{"compound": "aqueous [Sn(NH3)2(OH)(H2O)]⁺", "system": "distorted seesaw, singlet", "method": "ωB97M-V/SMD//B3LYP-D4 with no outer waters", "lowest Wiberg bond order from Sn to ammonia": 0.40, "highest Wiberg bond order from Sn to ammonia": 0.43, "Wiberg index for the tin–hydroxide bond": 0.64, "tin–water Wiberg bond order (WBO)": 0.14}